DFT results

compound & theory & RA product [fΩ m²] \\
\hline
a Σ13(134) grain boundary in Cu with O in hole 1 & r2SCAN (CP2K, on a learned potential's structure, mesh ang: 28, transmission mesh ang: 130) & 0.55 \\
a Σ5(310) grain boundary in Ir with B in hole 1 & r2SCAN (CP2K, on a learned potential's structure, mesh ang: 28, transmission mesh ang: 130) & 0.759 \\
a Σ9(221) grain boundary in Mo, second form & LDA (CP2K, unrelaxed, basis: double-ζ polarised, grid ry: 600, mesh ang: 28, reach ang: 12, transmission mesh ang: 130) & 0.953 \\
a Σ9(114) grain boundary in Cu with S in hole 1 & LDA (CP2K, on a learned potential's structure, grid ry: 600, mesh ang: 28, transmission mesh ang: 130) & 0.469 \\
Σ3(110) twist grain boundary in Cu & LDA (CP2K, on a learned potential's structure, mesh ang: 28, transmission mesh ang: 130) & 0.122 \\
Ru (10$\bar{1}$3) grain boundary with C at interstitial site 1 & LDA (CP2K, on a learned potential's structure) & 0.379 \\
(10$\bar{1}$3) grain boundary in ruthenium with oxygen occupying interstice 1 and replacing the host atom at the compressed site & r2SCAN (our DFT code, on a learned potential's structure) & 0.664 \\
Mo Σ11(332) GB with O substituted at its most open site & LDA (CP2K, on a learned potential's structure, mesh ang: 28, transmission mesh ang: 130) & 0.941 \\
S-segregated Σ13(510) tungsten grain boundary (interstitial position 1) & LDA (SIESTA, on a learned potential's structure, basis: double-ζ polarised, mesh ang: 28, transmission mesh ang: 130) & 1.079 \\
Σ = 19 (116) molybdenum grain boundary with a substitutional sulfur solute on the expanded site & LDA (SIESTA, on a learned potential's structure, basis: double-ζ polarised, mesh ang: 28, transmission mesh ang: 130) & 0.829 \\
(11$\bar{2}$3) ruthenium grain boundary with the atom at the spacious site removed & LDA (CP2K, on a learned potential's structure) & 0.753 \\
Cu Σ5(310) grain boundary with C at interstitial site 2 & r2SCAN (CP2K, on a learned potential's structure, mesh ang: 44, transmission mesh ang: 200) & 0.616 \\